{"formula": "ordered Ge₀.₉Sn₀.₁", "sg": "#82", "xc": "optPBE-vdW", "volume [Å³/atom]": 25.3}
{"formula": "CuNNpO", "sg": "#129", "xc": "PBEsol", "net magnetic moment [μB/atom]": 0.75}
{"formula": "LaNbO₆Zr", "sg": "#163", "xc": "TM", "calculated band gap [eV]": 3.86}
{"formula": "AgAuMg₃RhY₃", "sg": "#174", "xc": "PET-MAD-S 1.6 (machine-learned potential)", "elastic constant C44 [GPa]": 38.60, "Poisson's ratio (Hill average)": 0.348, "longitudinal speed of sound in a polycrystal [km/s]": 3.930, "transverse speed of sound in a polycrystal [km/s]": 1.899, "elastic Debye temperature [K]": 225.1}